First-principles data

formula	system	functional	remark	initial-state part of the N 1s XPS chemical shift relative to nitrogen bonded to one neighboring nitrogen in N2O vapor [eV]
bare TiO2 anatase (101) surface	N atom (bonded to N, and to Ti of the surface) of intact adsorbed N2O, coverage 0.86 per nm²	r2SCAN ΔSCF on r2SCAN+rVV10 geometries	not checked against measurements	0.77